DFT results

DFT-HSE06 gives BaAlSiH [P3m1] (-2.4% equibiaxial strain in (0001)) a calculated band gap of 1.3 eV.

MACE-MPA-0 (machine-learned potential) gives NbTiSi$_{4}$ [C2/m] a bulk modulus of 161 GPa.

RPBE predicts that LaYAl$_{2}$O$_{6}$ [P4/mmm] (remark: doubtful) has a hole mass (harmonic mean over directions) of 0.880 m_e.

revPBE gives SnGe [F$\bar{4}$3m] (remark: doubtful) a density of states within about 0.2 eV of the Fermi level of 0.048 states/eV per atom.

DFT (LDA) predicts that chalcopyrite lithium indium telluride has a lowest optical phonon at the zone centre (negative if imaginary) of 35.24 cm⁻¹.

DFT-r2SCAN gives WTiCN [P$\bar{3}$m1] (-1.5% equibiaxial strain in (0001)) a density of states at the Fermi level of 0.674 states/eV per atom.

MACE-MPA-0 (machine-learned potential) gives RuNiCu$_{2}$ [R3m] (remark: without LO-TO splitting) a highest zone-center phonon frequency of 233 cm-1.

DFT-PBEsol predicts that GeSiCSn [Pmm2] has a density of states within about 0.2 eV of the Fermi level of 0.290 states/eV per atom.

PW91 predicts that BaCaRu$_{2}$O$_{6}$ [Imm2] (lattice fixed to that of BaSrRu$_{2}$O$_{6}$) has a net magnetic moment of 0.4 μB/atom.

DFT-PBE predicts that Al$_{3}$InP$_{4}$ [Amm2] (uniaxial strain ε = +1.5% along [100]) has a longest distance from P to its first shell of neighbours of 2.539 Å and a mean transverse strain of -0.386 %.

DFT-r2SCAN gives silver bifluoride (AgHF$_{2}$) [R$\bar{3}$m] a calculated band gap of 2.0 eV.

vdW-DF predicts that NaMnO2 [P-1] has a net magnetic moment of 0.0 μB/atom.

PET-OMat-S+D3(BJ) (machine-learned potential) predicts that scandium chloride (ScCl$_{3}$) [R$\bar{3}$] (+3% equibiaxial strain in (0001)) has a lowest optical phonon at the zone centre (negative if imaginary) of 74.72 cm⁻¹.

DFT-PBE predicts that a freestanding sheet of carbon (C) (under an in-plane biaxial strain of +0.8%) (remark: doubtful) has a work function of 4.3 eV.

DFT-r2SCAN gives TaMo [R$\bar{3}$m] (+4.5% equibiaxial strain in (0001)) a strain normal to the (0001) plane of -3.406 %.

PBE+D3(BJ) gives FeOCl-type titanium nitride bromide (uniaxial strain ε = -3% along [001]) a longest distance from N to its first shell of neighbours of 2.006 Å and a mean transverse strain of 0.205 %.